{"compound": "intermetallic RhPtAl2", "space_group": "P4/mmm, #123", "method": "HSE06", "density of states within about 0.2 eV of the Fermi energy [states/eV per atom]": 0.195, "avg. Fermi velocity v_F [10⁵ m/s]": 10.74, "modulus of rigidity (Hill average) [GPa]": 101.2, "Hill-averaged Young's modulus [GPa]": 261.9, "isotropic Poisson ratio (VRH)": 0.294, "speed of sound (longitudinal, polycrystalline) [km/s]": 5.707}
{"compound": "SeTeW", "space_group": "C2/m, #12", "method": "HSE06+D3(BJ)", "density of states within about 0.2 eV of the Fermi energy [states/eV per atom]": 0.167}